A (111) film of CaCl2 (~8 Å thick) was studied in DFT-PBE, where its computed minimum direct band gap equals 5.308 eV.
A neutral vacancy on the N sublattice (site 1 of 6) in Al2GaInSc8N12 (P-1) (supercell size: 24 atoms, reference: pure elements) was studied in DFT-r2SCAN, where its ΔEf equals 2.99 eV.
Within PET-OMAD-S (machine-learned potential), the (110) face of zinc blende Si0.5Sn0.5 (film thickness: 6.4 Å, termination: H) is found to have a surface energy γ relative to the bulk crystal and gas-phase H2 of 0.300 J m⁻².
Within DFT (LDA), a neutral native Te interstitial in ordered MoSSe0.5Te0.5 (P3m1) (supercell size: 24 atoms, reference: pure elements) (remark: doubtful: it includes the strain energy of another functional's geometry) is found to have a ΔEf of 2.31 eV.
The (10-10) face of AlRhTh (P-62m) (18.4 Å thick) was studied in DFT (LDA), where its E_vac − EF equals 3.20 eV.
NbSiAs (P4/nmm) was studied in DFT-r2SCAN, where its near-Fermi-level density of states (DOS, window half-width ≈ 0.2 eV) equals 0.171 states/eV per atom.
Within DFT-PBEsol, an In dopant on a Ge site (site 3 of 5) in ordered Ge2.5Si0.5N4 (Pm) (10% In-doped) (remark: doubtful: the moment doesn't fit the electron count, so bands are partly filled on this k-mesh) is found to have a net μ_spin per cell of 0.705 μB and a largest local spin magnetic moment μ_spin of 0.102 μB.
Within DFT-PBEsol, the (010) surface of WMo2 (Fmmm) (6.7 Å film) is found to have an E_vac − EF of 4.86 eV.
Within SCAN, Sn3PtSe8 (P-3m1) is found to have a computed E_LUMO − E_HOMO of 0.166 eV.
Bi2Sb2SeTe5 (Pm) was studied in DFT (LDA), where its lowest zone-center optical phonon frequency (negative if imaginary) equals 39.42 cm-1.
The (110) face of SnMgS2 (P4/mmm) (11.2 Å thick) was studied in DFT (LDA) (remark: doubtful: it includes the strain energy of another functional's geometry), where its γ_surf equals 0.36 J m⁻².
A neutral native C interstitial in graphite (C) (P63/mmc) (supercell size: 48 atoms, reference: pure elements) was studied in CHGNet 0.3.0 (machine-learned potential) (remark: doubtful: it includes the strain energy of another functional's geometry), where its ΔEf equals 6.55 eV.